According to transition-state theory on optB88-vdW//r2SCAN+rVV10 (no better than guessing on published processes), the initial uptake of tetrakis(tert-butoxo)hafnium after the inhibitor aniline (100 Pa; a full layer wherever it stays) on bare Cu(111) surface versus an amorphous Si3N4 surface with 4.3 NH2 per nm² and 4.3 NH per nm² (10 Pa precursor partial pressure) (remark: r2SCAN+rVV10 missed its lab check on sticking probabilities; first steps on ideal surfaces, not a film's selectivity; one patch of a glass that a learned potential made; the slab has a lower form; this approach missed its lab check on selectivity; uptake on Cu(111) is rough) has a log10 of the Cu(111)/Si3N4 uptake rate ratio at 150 °C of -0.5.